| crystal | case | theory | remark | Bader charge of the attacked Si [e] | Bader charge of the leaving H [e] | Bader charge of the molecule's N [e] | Bader charge of the transferred H [e] |
|---|---|---|---|---|---|---|---|
| hydrogenated amorphous silicon carbon nitride (SiCN:H) with 39 at.% H (model composition Si36N22C28H54) | reaction Si-H + NH3 → Si-NH2 + H2 of one molecule with one Si-H bond, at one 1.49 Å bond picked for a low transition state, with the attacked Si bonded to 1 H, 1 N and 2 C, and the leaving H to 1 Si, with the molecule beside it, before it reacts | r2SCAN+rVV10 | the glass is a bond-switching model | 2.83 | -0.68 | -1.22 | 0.42 |